At the r²SCAN+U level, Fe₃O₅ (Cmcm) shows a crystal density of 4.54 g/cm³ and a N(EF) of 0.073 per eV per atom.
At the r²SCAN+rVV10 level, Zn(OH)2·3H2O (P1) shows a crystal density of 2.46 g/cm³ and an atomization energy per atom of 3.60 eV atom⁻¹.
According to r²SCAN+U, AgHgVO₄ (Fdd2) has a crystal density of 6.90 g/cm³ and an energy above the convex hull of competing phases of 5 meV atom⁻¹.
At the GGA-PBE level, Pu2C3-type Y₂C₃ shows a heat of formation of -0.28 eV atom⁻¹.
At the DD-r²SCANH level, thenardite (Na2SO4) (Fddd) shows a calculated bandgap energy of 10.19 eV.
At the PBE+U level, ZnCo₄O₅ (I-4) shows an altermagnetic (AM) stabilisation energy ΔE = min(E_non-AM) − min(EAM) of 0.2 meV per magnetic atom, an average altermagnetic (AM) splitting of opposite-spin bands of 0.027 eV and a maximum altermagnetic spin splitting of 0.13 eV.
According to HSE, LiAuO₂ (Immm) has a calculated bandgap energy of 3.17 eV.
According to r²SCAN+U, Mn₅Sb₂F₃₀ (P-1) has a crystal density of 3.92 g/cm³ and an energy above the convex hull of competing phases of 14 meV atom⁻¹.
According to r²SCAN, LuCuB5O10 (Ibam) has a crystal density of 4.56 g/cm³, an energy above the convex hull of competing phases of 21 meV atom⁻¹ and an atomization energy per atom of 6.56 eV atom⁻¹.
According to r²SCAN, YMn₆AlSi₅ (P4mm) (remark: the magnetic order is undecided) has a largest atom-resolved magnetic moment of 2.92 Bohr magnetons, a magnetic polarization J of 0.29 T and an unsigned degree of spin polarisation at EF of 8 %.
According to GGA-PBE, GeSi₂O₆ (I-42d) has a calculated bandgap energy of 4.91 eV.
According to r²SCAN, FeSbO₃ (P2/c) has a volume per atom of 15.5 Å3/atom.
At the DD-r²SCANH with spin-orbit coupling level, Cs₂PbF₆ (P6₃mc) shows an excess of the smallest direct bandgap over the fundamental bandgap at the DD-r2SCANH level of 0.00 eV.
According to r²SCAN+rVV10, KMn₂NS (I4mm) has a crystal density of 3.63 g/cm³, an energy above the convex hull of competing phases of 190 meV atom⁻¹ and an atomization energy per atom of 3.95 eV atom⁻¹.
According to r²SCAN, BaXeF8 (I-4) has a volume per atom of 17.8 Å3/atom.
At the r²SCAN level, ReGaGe (P4/nmm) shows an incompressibility of 204 GPa.
At the GGA-PBEsol level, Cr₂Ru₂Ge (R-3m) shows a volume per atom of 12.7 Å3/atom.
According to GGA-PBE, La₂SI₂ (P-3m1) has a crystal density of 4.99 g/cm³, an energy above the convex hull of competing phases of -61 meV atom⁻¹, an atomization energy per atom of 4.62 eV atom⁻¹ and a N(EF) of 0.31 per eV per atom.
According to r²SCAN, IrF₅ (Cmc2₁) has a total magnetic moment per atom of 0.00 μB per atom.
At the r²SCAN+rVV10 level, RbCdF3 (I4/mcm) shows a crystal density of 5.04 g/cm³, an energy above the convex hull of competing phases of -14 meV atom⁻¹ and an atomization energy per atom of 3.71 eV atom⁻¹. Experimentally, RbCdF3 (perovskite (cubic), Pm-3m) has a density of 4.971 g/cm³ (298 K, X-ray).
According to r²SCAN+U+rVV10, Mo₂IBrCl₄ (Amm2) has a crystal density of 3.89 g/cm³.
According to r²SCAN with spin-orbit coupling in second variation, RbCr₂SbTe₂ (P-6m2) has an orbital magnetic moment of the most magnetic atom (r2SCAN) of 0.012 Bohr magnetons.
According to HSE, LuAgCu₄S₄ (Pc) has a volume per atom of 17.9 Å3/atom.
According to r²SCAN+rVV10, MgMnSn (P4/nmm) has a largest atom-resolved magnetic moment of 3.85 Bohr magnetons, a magnetic polarization J of 0.00 T, an unsigned degree of spin polarisation at EF of 0.0 % and a magnetic energy difference ΔE = E_other − EFM (lowest-energy other order) of -38 meV per magnetic atom.
According to r²SCAN, GaCr₂AsO₈ (Imm2) has a heat of formation of -1.88 eV atom⁻¹.
At the r²SCAN level, Pb(BF₄)₂ (P-3m1) shows a clamped-ion dielectric permittivity ε(∞) of 2.12.
At the r²SCAN+rVV10 level, Rb₂CuHgBr₆ (P2₁/c) shows a volume per atom of 31.2 Å3/atom.
According to r²SCAN, MnZn (I4₁22) has a total magnetic moment per atom of 0.00 μB per atom.
According to r²SCAN, V₄BeGeC₂ (P-6m2) has a volume per atom of 11.2 Å3/atom.
According to r²SCAN, Rb2Li3In3O7 (P31m) has a crystal density of 5.39 g/cm³ and an atomization energy per atom of 4.01 eV atom⁻¹.
At the r²SCAN level, Cu₃Co₄MnO₁₂ (Im-3) shows a calculated bandgap energy of 0.00 eV.
According to HSE, elpasolite Cs2NaYF6 (Fm-3m) has a calculated bandgap energy of 9.45 eV.